TiCo7 in Fm-3m, on the lattice of TiRh7 by DFT (r2SCAN) (remark: doubtful) → wavenumber of the lowest-lying optical phonon at the Brillouin zone centre (negative if imaginary) 105.2 cm-1
CsHgBiF<sub>6</sub> in P3, no. 143 by DFT-PBEsol → crystallographic density D<sub>x</sub> 7.754 g/cc, mean nearest-neighbour distance 2.425 angstrom, unit cell dimension a 6.776 angstrom, lattice constant c 3.535 angstrom, ⟨d⟩ from the Cs site to its 6 NNs 2.945 angstrom
ordered Mg<sub>0.25</sub>Zn<sub>0.75</sub>S in Pm, no. 6 by r2SCAN+D3(BJ)-ATM (remark: without LO-TO splitting) → maximum zone-center phonon frequency (no LO-TO splitting) 377 cm-1
Nb3Bi in Pm-3n by DFT (r2SCAN) → electronic density of states near the Fermi level (within about 0.2 eV) 0.368 states/eV per atom, polycrystalline shear modulus in the Voigt-Reuss-Hill approximation 71.51 GPa, Young's modulus E in the Hill approximation 188.0 GPa, C<sub>11</sub> 305.4 GPa, C<sub>12</sub> 100.4 GPa, C<sub>44</sub> 56.02 GPa
PdSnF<sub>6</sub> in R-3, no. 148, +0.75% biaxial strain in the (0001) plane by mBEEF → average volume per atom 15.8 Å3/atom
ordered GaP<sub>0.25</sub>As<sub>0.5</sub>Sb<sub>0.25</sub> in Pmm2, no. 25 by PET-MAD-S 1.6 (machine-learned potential) → Debye characteristic temperature from elastic data 321.0 K
RbScSe<sub>2</sub> in R-3m, no. 166 by SevenNet-l3i5 (machine-learned potential) → ΔE<sub>f</sub> -1.60 eV atom⁻¹
Ta<sub>4</sub>ZnAlN<sub>2</sub> in P-6m2, no. 187, on the lattice of V4ZnAlN2 by HSEsol → electronic density of states near the Fermi level (within about 0.2 eV) 0.261 states/eV per atom
Y<sub>3</sub>SnSb<sub>4</sub> in Pm-3m, no. 221 by DFT-PBEsol → ΔE<sub>f</sub> -0.84 eV atom⁻¹
Ba<sub>2</sub>CdAl<sub>2</sub>O<sub>6</sub> in C2/m, no. 12 by DFT-PBEsol → ΔE<sub>f</sub> -2.38 eV atom⁻¹
In2GaP3 in I-4m2, at 1 GPa by PET-OMat-S (machine-learned potential) → lattice thermal conductivity (κ<sub>xx</sub> + κ<sub>yy</sub> + κ<sub>zz</sub>)/3 at 300 K 38.98 W/(m·K), lattice thermal conductivity perpendicular to the c axis at 300 K 42.86 W/(m·K), κ<sub>l</sub>,avg (300 K, no isotope scattering) 39.83 W/(m·K)
SnSi3Ge4 in P-43m by GFN1-xTB (tight binding) → average volume per atom 24.1 Å3/atom